Calculated properties

MgZnSSe (P3m1), +3% biaxial strain in the (0001) plane / GGA-PBEsol / average electron effective mass 0.16 m_0
Y2O3 (P-421c, tetragonal), (110) plane strained biaxially by +0.8% / GGA-PBEsol / average electron effective mass 0.51 m_0
HfTiO4 (Pnc2, orthorhombic), under biaxial strain of +2.4% in the (001) plane, other dimensions fixed / GGA-PBE / average electron effective mass 1.99 m_0
LaTaO4 (P-4m2, tetragonal) / r²SCAN / average electron effective mass 0.87 m_0
Ge4N4OS (Cm), +2% uniaxial strain along [010] / r²SCAN / average electron effective mass 0.29 m_0
Ba2TiSnO6 (P4/mmm, tetragonal), +1% strain applied along the [100] axis / GGA-PBEsol / average electron effective mass 0.39 m_0
YSc2InN4 (R-3m, rhombohedral), -2.4% strain applied along the [0001] axis / optB88-vdW / average electron effective mass 0.41 m_0
θ-Al2O3 (C2/m), +1.5% biaxial strain in the (001) plane / GGA-PBE / average electron effective mass 0.36 m_0
TiSi2C3 (I-4m2, tetragonal) / LDA (remark: doubtful) / average electron effective mass 0.31 m_0
Y2O2Se (P-3m1, trigonal), +2% strain applied along the [0001] axis / GGA-PBEsol / average electron effective mass 0.61 m_0
In2Al2S5O (C2) / GGA-PBE / average electron effective mass 0.15 m_0
Sc5Al2N7 (C2/m) / GGA-PBEsol (remark: doubtful: the gap is so narrow that the bands may be inverted) / average electron effective mass 0.26 m_0
CdPbO2 (P4mm, tetragonal), at 3 gigapascals / GGA-PBE (remark: doubtful) / average electron effective mass 0.60 m_0
Sn5MgO6 (P4mm), +1.6% biaxial strain in the (001) plane, other dimensions held / LDA / average electron effective mass 0.34 m_0
Sn4S5Se3 (P3m1, trigonal), (0001) plane strained biaxially by +1% / GLLB-SC / average electron effective mass 0.36 m_0
Sn4S2SeTe (Pm, monoclinic) / LDA / average electron effective mass 0.23 m_0